When CTe₂ [Pa3̄, #205] is calculated with rev-vdW-DF2 (remark: doubtful: two programs disagree under rev-vdW-DF2), the average volume per atom is 34.7 A^3/atom.